First-principles data

Crystal; Symmetry; System; Method; Remark; Result
CdZnSiGeAs₄; I4̄, #82; substitutional Bi on the Ge site, 1/5 substitution; r²SCAN; -; "unit-cell edge length a 5.803 angstrom; c-axis lattice parameter 11.33 angstrom; mean distance between the dopant and its 4 nearest neighbours 2.744 angstrom; relative change in volume per atom 2.538 %"
CaHf₃N₄; P6₃/mmc, #194; substitutional Na on the Ca site, 1/6 substitution; r²SCAN; -; "unit-cell edge length a 3.226 angstrom; c-axis lattice parameter 21.73 angstrom; mean distance between the dopant and its 6 nearest neighbours 2.519 angstrom; relative change in volume per atom -0.019 %"
GdCuOSe; P4/nmm, #129; substitutional As on the Se site, 1/8 substitution; PBEsol; -; "unit-cell edge length a 3.874 angstrom; c-axis lattice parameter 8.600 angstrom; mean distance between the dopant and its 4 nearest neighbours 2.403 angstrom; relative change in volume per atom 0.235 %"
Sc₂Ru₁₂P₇; P6̄, #174; substitutional Cl on the P site (7-fold site), 1/14 substitution; r²SCAN; -; "unit-cell edge length a 9.316 angstrom; c-axis lattice parameter 3.897 angstrom; mean distance between the dopant and its 7 nearest neighbours 2.445 angstrom; relative change in volume per atom 0.345 %"
χ-WCo₃; -; substitutional Ge on the W site, 1/6 substitution; PBEsol; -; "unit-cell edge length a 5.032 angstrom; c-axis lattice parameter 4.040 angstrom; mean distance between the dopant and its 12 nearest neighbours 2.515 angstrom; relative change in volume per atom -0.691 %"
Nb3WS8; Cm; Sc substituting for Nb (site 3 of 3), 1 in 12; rVV10; -; "unit-cell edge length a 5.793 angstrom; length of lattice vector b 3.344 angstrom; c-axis lattice parameter 24.49 angstrom; mean distance between the dopant and its 6 nearest neighbours 2.550 angstrom; relative change in volume per atom 0.885 %"
V4Al5; I4/mmm; Mn substituting for V, 1 in 12; r²SCAN; doubtful: the cells may be in different spin or electronic states, so their differences needn't come from the stated change; "unit-cell edge length a 8.546 angstrom; c-axis lattice parameter 3.636 angstrom; mean distance between the dopant and its 12 nearest neighbours 2.765 angstrom; relative change in volume per atom 3.728 %"
WGe₂; I4/mmm, #139; substitutional In on the Ge site, 1/18 substitution; r²SCAN; -; "unit-cell edge length a 3.335 angstrom; c-axis lattice parameter 8.252 angstrom; mean distance between the dopant and its 10 nearest neighbours 2.785 angstrom; relative change in volume per atom 1.587 %"